r²SCAN, against HSE06's band edges run on SrAl2Te4 (space group I422, #97), Sb_Te finished: donor level below the CBM = 1.77 eV, acceptor energy level E_A measured from the top of the valence band = 1.07 eV, deepest defect level measured from the nearest band edge = 1.07 eV, peak position of the acceptor luminescence band = 0.75 eV, classical carrier capture barrier ΔE_b = 0.36 eV
r²SCAN, against HSE06's band edges run on Ag3TaTe3Se (space group Cmc2_1, #36), H_i finished: donor level below the CBM = 1.37 eV, deepest defect level measured from the nearest band edge = 0.76 eV, acceptor energy level E_A measured from the top of the valence band = 0.76 eV, formation energy of H_i⁺ at the VBM = 1.50 eV
r²SCAN, against HSE06's band edges run on TlLaTe2 (space group R-3m, #166), H_i finished: donor level below the CBM = 1.33 eV, acceptor energy level E_A measured from the top of the valence band = 0.15 eV, deepest defect level measured from the nearest band edge = 0.15 eV, formation energy of H_i⁺ at the VBM relative to H2 gas = 1.60 eV
r²SCAN, against HSE06's band edges run on NdTm3S6 (space group P2_1/m, #11), H_i (remark: 4f levels left out) finished: donor level below the CBM = 0.36 eV, deepest defect level measured from the nearest band edge = 0.36 eV, acceptor energy level E_A measured from the top of the valence band = 1.43 eV
r²SCAN, against HSE06's band edges run on Be2SiO4 (space group I-42d, #122), Na_i finished: donor level below the CBM = 1.58 eV, deepest defect level measured from the nearest band edge = 1.58 eV
r²SCAN, against HSE06's band edges run on LuYAl2O6 (space group P2_1/m, #11), Cu_i finished: donor level below the CBM = 1.80 eV, deepest defect level measured from the nearest band edge = 2.02 eV, acceptor energy level E_A measured from the top of the valence band = 6.09 eV
r²SCAN+rVV10, against HSE06's band edges run on CuBe2GaTe4 (space group Pmn2_1, #31), H_i finished: donor level below the CBM = 1.07 eV, acceptor energy level E_A measured from the top of the valence band = 0.54 eV, deepest defect level measured from the nearest band edge = 0.54 eV, formation energy of H_i⁺ at the VBM = 1.52 eV
r²SCAN+rVV10, against HSE06's band edges run on Be4TeSe3 (space group P3m1, #156), H_i finished: donor level below the CBM = 2.49 eV, acceptor energy level E_A measured from the top of the valence band = 0.38 eV, deepest defect level measured from the nearest band edge = 0.38 eV, formation energy of H_i⁺ at the VBM = 1.93 eV
r²SCAN, against HSE06's band edges run on BeO (space group P6_3mc, #186), Na_i finished: donor level below the CBM = 1.67 eV, acceptor energy level E_A measured from the top of the valence band = 7.88 eV, deepest defect level measured from the nearest band edge = 1.67 eV
r²SCAN+rVV10, against HSE06's band edges run on Cu2BeSiTe4 (space group I-4, #82), H_i finished: donor level below the CBM = 1.00 eV, acceptor energy level E_A measured from the top of the valence band = 0.35 eV, deepest defect level measured from the nearest band edge = 0.35 eV, formation energy of H_i⁺ at the VBM = 1.57 eV
r²SCAN+rVV10, against HSE06's band edges run on Cu2HgAl2Te5 (space group C222_1, #20), H_i finished: donor level below the CBM = 1.11 eV, acceptor energy level E_A measured from the top of the valence band = 0.50 eV, deepest defect level measured from the nearest band edge = 0.50 eV, formation energy of H_i⁺ at the VBM = 1.28 eV
r²SCAN+rVV10, against HSE06's band edges run on CuBe2AlTe4 (space group I-4), interstitial H finished: donor level below the CBM = 1.70 eV, acceptor energy level E_A measured from the top of the valence band = 0.67 eV, deepest defect level measured from the nearest band edge = 0.67 eV, formation energy of H_i⁺ at the VBM = 1.33 eV
r²SCAN+rVV10, against HSE06's band edges run on Mg4Sc5In3S16 (space group P2), Mg on In's site finished: donor level below the CBM = 2.31 eV, acceptor energy level E_A measured from the top of the valence band = 0.63 eV, deepest defect level measured from the nearest band edge = 0.63 eV
r²SCAN, against HSE06's band edges run on RbCu3S2 (space group P-3m1, #164), Ni_Cu finished: donor level below the CBM = 2.12 eV, dopant acceptor level above the VBM = 1.72 eV, deepest defect level measured from the nearest band edge = 0.87 eV
r²SCAN, against HSE06's band edges run on Ba3V2O8 (space group R-3m), interstitial H finished: donor level below the CBM = 1.29 eV, acceptor energy level E_A measured from the top of the valence band = 4.49 eV, deepest defect level measured from the nearest band edge = 1.29 eV, formation energy of H_i⁺ at the VBM relative to H2 gas = -2.28 eV
r²SCAN+rVV10, against HSE06's band edges run on CsSn2Br5 (space group I4/mcm, #140), H_i finished: donor level below the CBM = 1.19 eV, acceptor energy level E_A measured from the top of the valence band = 1.91 eV, deepest defect level measured from the nearest band edge = 1.19 eV
r²SCAN, against HSE06's band edges run on Cu2ZnSiS4 (space group Pmn21), Ni on Cu's site finished: donor level below the CBM = 1.99 eV, acceptor energy level E_A measured from the top of the valence band = 1.91 eV, deepest defect level measured from the nearest band edge = 0.76 eV, peak position of the acceptor luminescence band = 1.68 eV, classical carrier capture barrier ΔE_b = 3.18 eV
r²SCAN, against HSE06's band edges run on ZnIn2TiN4 (space group Pmn2_1, #31), Mg_In finished: donor level below the CBM = 2.33 eV, dopant acceptor level above the VBM = 0.37 eV, deepest defect level measured from the nearest band edge = 0.37 eV
r²SCAN, against HSE06's band edges run on t-ZrO2, Cu_i finished: donor level below the CBM = 0.68 eV, acceptor energy level E_A measured from the top of the valence band = 5.03 eV, deepest defect level measured from the nearest band edge = 2.19 eV
r²SCAN, against HSE06's band edges run on TiGe2O6 (space group P4_2/mnm, #136), F_i finished: donor level below the CBM = 1.42 eV, acceptor energy level E_A measured from the top of the valence band = 1.86 eV, deepest defect level measured from the nearest band edge = 1.42 eV
r²SCAN, against HSE06's band edges run on K3BiO (space group P1, #1), H_i finished: donor level below the CBM = 0.55 eV, acceptor energy level E_A measured from the top of the valence band = 0.58 eV, deepest defect level measured from the nearest band edge = 0.55 eV, formation energy of H_i⁺ at the VBM = 0.21 eV
r²SCAN, against HSE06's band edges run on Bi4Si3O12 (space group I-43d, #220), Na_i finished: donor level below the CBM = 1.18 eV, deepest defect level measured from the nearest band edge = 1.18 eV
r²SCAN, against HSE06's band edges run on La2GaN3 (space group C2/c, #15), Cu_La finished: donor level below the CBM = 1.77 eV, acceptor energy level E_A measured from the top of the valence band = 0.85 eV, depth of the deepest energy level introduced by copper = 0.95 eV
r²SCAN+rVV10, against HSE06's band edges run on Al2GeTe (space group I-42d, #122), H_i finished: donor level below the CBM = 0.97 eV, acceptor energy level E_A measured from the top of the valence band = 0.65 eV, deepest defect level measured from the nearest band edge = 0.65 eV, formation energy of H_i⁺ at the VBM = 0.82 eV